Simulation summary

We ran PBEsol ΔSCF on r²SCAN+rVV10 geometries on a Si atom (bonded to 3 H and N; one of 3 alike) of intact adsorbed trisilylamine on SiO$_{2}$ (amorphous, dried, strained and exposed Si, free OH: 1.4/nm²) (surface concentration Γ = 0.69 nm⁻²) (remark: not checked against measurements; one small patch, and a learned potential made the glass; the surface is metastable, as it has a lower form; at best metastable, as a reacted form is lower) and found that its Si 2p3/2 binding energy shift relative to Si bonded to 3 H and N in gas-phase SiH$_{3}$(NSi$_{2}$H$_{6}$) is 0.55 eV.
When a Si atom (bonded to 4 O) of intact adsorbed Si(OEt)4 on bare (0001) surface of α-Al$_{2}$O$_{3}$ (surface concentration Γ = 0.73 nm⁻²) is calculated with HSE06 ΔSCF on r²SCAN+rVV10 geometries (remark: not checked against measurements), the core-level Si 2p3/2 binding-energy shift (relative to Si bonded to 4 O in gaseous Si(OEt)4) is 0.85 eV.
We ran RPBE ΔSCF on r²SCAN+rVV10 geometries on a Si atom (in ClSi; bonded to Cl, and to 3 Ru of the surface) of reacted Si2Cl6 (split into ClSi (on Ru), 3 × Cl (on Ru) and Cl2Si (on Ru)) on clean Ru(0001) (surface concentration Γ = 0.99 nm⁻²) (remark: not checked against measurements; other products may be lower) and found that its ΔBE(Si 2p3/2) vs. Si bonded to 3 Cl and Si in Si$_{2}$Cl$_{6}$(g) after adding Φ of the adsorbate-free surface is -4.23 eV.
When a Si atom (in SiH2; bonded to 2 H, and to O and Ir of the surface) of reacted SiH4 (split into SiH2 (on Ir and O) and 2 × H (on Ir)) on Ir(111)-(2×2) with 0.25 ML of O in fcc sites (surface concentration Γ = 0.98 nm⁻²) is calculated with PBEsol ΔSCF on r²SCAN+rVV10 geometries (remark: not checked against measurements; other products may be lower), the ΔE$_{B}$(Si 2p3/2) relative to Si bound to 4 H in SiH$_{4}$(g), with the adsorbate-free work function φ added to the Fermi-referenced E$_{B}$ is -1.33 eV.
We ran HSE06 ΔSCF on r²SCAN+rVV10 geometries on a Si atom (bonded to N and 3 C) of intact adsorbed trimethyl(pyrrolidino)silane on amorphous HfO2 with 6.7 OH per nm² (coverage 0.84 per nm²) (remark: not checked against measurements; one small patch, and a learned potential made the glass) and found that its core-level Si 2p3/2 binding-energy shift (relative to Si bonded to N and 3 C in gaseous SiMe3(NC4H8)) is -0.33 eV.